First-principles data

[hybrid DFT (HSE06)] Cd2SPo [I-42d], (110) surface, 6.7 Å film: mean distance to the nearest neighbour = 2.590 Å, distance between the film's outermost nuclei = 5.305 Å, shortest distance between two atoms = 2.479 Å
[DFT (PBEsol)] HfZrO4 [Pc], (010) surface, 15.1 Å film: mean distance to the nearest neighbour = 2.058 Å, distance between the film's outermost nuclei = 14.29 Å, shortest distance between two atoms = 1.959 Å
[hybrid DFT (HSE06)] LiCNS [Pnma, orthorhombic], (010) face, 5.4 Å thin film: mean distance to the nearest neighbour = 1.496 Å, distance between the film's outermost nuclei = 6.008 Å, shortest distance between two atoms = 1.172 Å
[hybrid DFT (HSE06)] YAgSnTe3 [P21/m], (110) surface, 7.6 Å film: mean distance to the nearest neighbour = 2.863 Å, distance between the film's outermost nuclei = 6.874 Å, shortest distance between two atoms = 2.722 Å
[DFT (PBEsol)] CoNi, (001) surface slab, t_film ≈ 8 Å, surface ∥ parent {10-11}_hex, Ir replacing the outermost Co: mean distance to the nearest neighbour = 2.412 Å, height between the outermost atoms = 6.079 Å, distance from a replaced site to the nearest atom of the rest of the film = 2.400 Å
[DFT (r2SCAN)] Hf2ZrNi [Pnma, orthorhombic], (001) face, 8.6 Å thin film: mean distance to the nearest neighbour = 2.521 Å, distance between the film's outermost nuclei = 6.926 Å, shortest distance between two atoms = 2.458 Å
[DFT (r2SCAN)] Hf2Se3 [P21/m], (010) surface, 7.3 Å film: mean distance to the nearest neighbour = 2.577 Å, distance between the film's outermost nuclei = 6.481 Å, shortest distance between two atoms = 2.508 Å
[DFT (PBEsol)] V2Mo, (110) film, about 11 Å thick, with Nb for the outermost V: mean distance to the nearest neighbour = 2.601 Å, height between the outermost atoms = 8.811 Å, distance from a replaced site to the nearest atom of the rest of the film = 2.603 Å